Within revPBE, ordered Cd₀.₂₅Mg₀.₂₅Zn₀.₅Se₀.₅S₀.₅ (#156) (superlattice period 2 + 2) is found to have a ΔH_f of -0.84 eV per atom. Within TASK, InAlN2 (P3m1) is found to have a calculated electronic band gap of 2.01 eV. As measured, Al0.5In0.5N (alloy, wurtzite, P63mc) has an optical gap of 2.56 eV (film, sputtered on sapphire, degenerate n-type 10^20-10^21 cm-3, Burstein-Moss shifted). AlTi₂Sb (#47) was studied in PET-OMat-S (machine-learned potential), where its Debye temperature derived from elastic moduli equals 327.3 K. Within PBE0@PBE, a two-dimensional crystal of ordered In₀.₅Ga₀.₅Se₀.₅Te₀.₅ (bilayer, one layer rotated by 180°, Se directly above Te) (remark: doubtful) is found to have an ionization energy of 5.36 eV. A sheet of CuI (two layers, parallel, I over I) was studied in PBE+D3(BJ), where its a equals 4.078 Å, its avg. NN distance r_NN equals 2.592 Å, its height difference Δz between the highest and lowest atoms equals 11.57 Å and its vertical separation of the two layer centers equals 7.710 Å. Within r2SCAN meta-GGA, Al2SbAs (P-4m2) (1 + 1 superlattice) is found to have a ΔH_f of -0.41 eV per atom. ReW₃ (#10) was studied in r2SCAN meta-GGA, where its near-Fermi-level density of states (DOS, window half-width ≈ 0.4 eV) equals 0.627 states/eV per atom. A sheet of Sb2SeTe2 (two layers, turned 180°, Se over Te) was studied in HSE06 hybrid DFT, where its calculated electronic band gap equals 0.60 eV. Within PBE+D3(BJ), ZrCl₄ (#13) is found to have an average Cl nearest-neighbor distance of 2.413 Å. A two-dimensional crystal of BiSbSe₃ was studied in DFT-LDA, where its ionization energy equals 5.85 eV. antifluorite Na₂Se (#225) was studied in GGA-PBEsol, where its G_Hill equals 15.60 GPa, its Young's modulus (Voigt–Reuss–Hill average) equals 38.94 GPa, its elastic tensor component C11 equals 46.63 GPa, its elastic tensor component C12 equals 15.36 GPa, its elastic tensor component C44 equals 15.57 GPa and its Poisson's ratio from the Hill-averaged bulk and shear moduli equals 0.248. MgGeAs₂ (#122) was studied in GGA-PBE, where its V/N equals 25.5 Å³/atom. Within GGA-PBEsol, AlGaInAs₃ (#7) (superlattice period 2 + 2) is found to have a D_calc of 4.917 g cm⁻³, an avg. NN distance r_NN of 2.482 Å, an a of 10.05 Å, a b of 8.240 Å, a cell parameter along the c axis of 7.114 Å and a conventional-cell β of 90.06 °. Within r2SCAN+rVV10, a two-dimensional crystal of ordered InSe₀.₅S₀.₅ (double layer, 180° relative rotation, Se facing a hollow of the other layer) (remark: doubtful) is found to have an ionization energy of 6.25 eV. ordered MoTe₀.₅S₀.₅Se (#160) (superlattice period 1 + 1) was studied in PBE+D3(BJ), where its ΔH_f equals -0.62 eV per atom. GaInScN₃ (#44) was studied in WC, where its hole eff. mass (directional harmonic avg.) equals 0.469 m_e.